crystal, symmetry, case, functional, remark, result
In₂Zn₂Mg₂Sr (112̄0), R3̄m, 4.6 Å thick, DFT-HSE06, -, computed energy band gap 0.00 eV
ordered Cd₀.₆Zn₀.₄S₀.₄Te₀.₆ (1 0 0), Imm2, 4.3 Å thick, r²SCAN+rVV10, doubtful: it includes the strain energy of another functional's geometry, surface formation energy 0.38 J/m^2
AlNbZrC, P3̄m1, "Sn at the Al position (SnAl), substituted fraction x = 1/8", DFT-HSE06, -, electronic density of states near the Fermi level (within about 0.4 eV) 0.287 states/eV per atom
Al₃Ga₂InSb₆, Pm, "neutral Ga-on-Al antisite (GaAl) (site 3 of 3), 48 atoms per supercell, pure elements as reference", DFT-PBEsol, -, formation enthalpy 0.03 eV
Y3N2, R-3m, "neutral N interstitial, 35-atom cell", DFT-PBEsol, -, electronic density of states near the Fermi level (within about 0.4 eV) 0.522 states/eV per atom
MgC₂, P4₂/mnm, -, GW (G₀W₀@r²SCAN), -, computed energy band gap 4.47 eV
InPt₆Cr, P4/mmm, "neutral interstitial C (Cᵢ), periodic cell with 32 atoms", DFT-r2SCAN, -, electronic density of states near the Fermi level (within about 0.4 eV) 0.786 states/eV per atom; spin polarization near the Fermi level 36.42 %; maximum local spin moment 3.151 Bohr magnetons
Co₂BaN₂, -, "(101)-cut slab, around 8 Å in thickness, indices relative to the ordered structure's axes, outermost Co exchanged for Cu", WC, -, WF 2.69 eV